gaseous AlFBr2⁺, doublet, cation of: dibromofluoroaluminium
functional: ωB97X-D3(BJ)
net atomic charge of aluminum in the Hirshfeld scheme: 0.80 e
net atomic charge of fluorine in the Hirshfeld scheme: -0.23 e
Hirshfeld atomic charge of each Br: 0.21 e
Hirshfeld spin population ρ$_{spin}$(Al): 0.01
Hirshfeld spin population ρ$_{spin}$(F): 0.00
unpaired spin population on each bromine from Hirshfeld analysis: 0.50